Simulation summary

We ran transition-state theory on r2SCAN+rVV10 on the reaction SiHCl3(g) → SiHCl2* + Cl* (dissociative adsorption; the two halves go to the two atoms of one dimer) at whichever two nearby dimer atoms give the lowest path (bare Si and bare Si) on clean Si(001)-2×1, strained by −1.5% in its plane (2.29 nm² cell) (remark: this method missed its lab check on barriers) and found that its log10 of the rate constant in s⁻¹ from the adsorbed state at 800 °C is 11.0 and its log10 of the rate constant in s⁻¹ from the adsorbed state at 1000 °C is 11.1.
We ran transition-state theory on r2SCAN+rVV10 on the reaction CH3* → CH2* + H* (decomposition of an adsorbed fragment; the group's H moves to a surface N atom that is three or more bonds from its site, and its C atom bonds to a surface Ga atom that is two bonds from its site) at two bonded surface atoms (Ga-CH3 and N-H) on otherwise clean GaN(10-10) (1.32 nm² cell) (remark: this method missed its lab check on barriers) and found that its log10 k (k in s⁻¹) at 700 °C is 1.0, its log10 k (k in s⁻¹) at 900 °C is 3.0 and its log10 k (k in s⁻¹) at 1100 °C is 4.3.
We ran transition-state theory on rev-vdW-DF2//r2SCAN+rVV10 on the reaction SiHCl(g) + H* → SiH2Cl* (insertion in a surface bond) at a surface Ge atom next to Ge on H/Si(001)-(2×1) (A = 2.36 nm² per surface cell) (remark: not checked against measurements; a lower path may exist) and found that its log10 of the rate constant in s⁻¹ from the adsorbed state at 400 °C is 12.1.
When the reaction O-H* + SiMe3(NHSiMe3) → O-SiMe3* + SiMe3(NH2) (first ligand exchange) on α-cristobalite SiO2(101) with 4.9 single silanols per nm² (1.63 nm² cell) is calculated with transition-state theory on ωB97M-V//r2SCAN+rVV10 (remark: r2SCAN+rVV10 missed its lab check on barriers), the log10 of the rate constant in s⁻¹ from the adsorbed state at 100 °C is 1.2, the log10 of the rate constant in s⁻¹ from the adsorbed state at 200 °C is 3.5, the log10 of the rate constant in s⁻¹ from the adsorbed state at 300 °C is 5.0 and the log10 of the rate constant in s⁻¹ from the adsorbed state at 400 °C is 6.1.
When the reaction SiCl2(g) → SiCl2* (addition to dangling bonds; the Si atom bridges the two sites) at two neighbouring atoms of a step's edge (bare C and bare C) on stepped 4H-SiC(0001) surface with bilayer steps, H-terminated except at the reaction site (A = 2.62 nm² per surface cell) is calculated with transition-state theory on r2SCAN+rVV10 (remark: this method missed its lab check on barriers; a lower path may exist; a spin crossing wasn't calculated; other bonds change too), the log10 of the rate constant in s⁻¹ from the adsorbed state at 1100 °C is 12.5, the log10 of the rate constant in s⁻¹ from the adsorbed state at 1350 °C is 12.6 and the log10 of the rate constant in s⁻¹ from the adsorbed state at 1600 °C is 12.6.
When the etch step *RuOCl + *Cl → RuOCl2(g) (the Ru is an adatom, and takes Cl from the terrace) on Ru(0001) with a terrace Cl density of 1.0 per nm² (surface area of 1.01 nm² per cell) is calculated with transition-state theory on rev-vdW-DF2//r2SCAN+rVV10 (remark: not checked against measurements; a higher saddle may lie on the way; its electronic state is in doubt; the products lie above the transition state), the log10 k for crossing the barrier at 25 °C (k in s⁻¹) is -9.9, the log10 k for crossing the barrier at 250 °C (k in s⁻¹) is 0.1 and the log10 k for crossing the barrier at 600 °C (k in s⁻¹) is 5.4.